{"formula": "YSc₅N₆", "sg": "P2/m", "xc": "GGA-PBEsol", "lattice constant a [Å]": 5.566, "lattice constant b [Å]": 3.211, "lattice constant c [Å]": 7.863}
{"formula": "PbO", "sg": "Pmn21", "case": "sheet, 4 layers", "xc": "LDA", "ionization energy [eV]": 4.93}
{"formula": "In₄As₂PSb", "sg": "I4̄", "xc": "PBE+D3(BJ)", "formation energy [eV per atom]": -0.14}
{"formula": "Si-I", "xc": "PBEsol0", "calculated band gap [eV]": 1.87, "lab value": "band gap = 1.1 eV (bulk)"}
{"formula": "ordered Ta₀.₅Nb₀.₅P", "sg": "Pc", "xc": "r²SCAN", "highest zone-centre vibration of the computed cell [cm⁻¹]": 404.7, "energy of mixing from NbP and TaP in the I41md structure [meV/atom]": -1.084}
{"formula": "HfSeTe", "sg": "P3m1", "xc": "LDA", "density of states within about 0.2 eV of the Fermi level [states/eV per atom]": 0.238, "mean Fermi velocity [10⁵ m/s]": 4.218}
{"formula": "ZrO2", "sg": "P42/nmc", "case": "(100) surface, 9.1 Å film", "xc": "GGA-PBE", "electron affinity [eV]": 2.19, "lab value": "ZrO2 (phase not stated): electron affinity = 2.5 eV"}
{"formula": "In₃GaPAs₃", "sg": "Pmm2", "case": "neutral As(Ga), supercell size: 32 atoms", "xc": "GGA-PBE", "calculated gap between filled and empty levels [eV]": 0.000}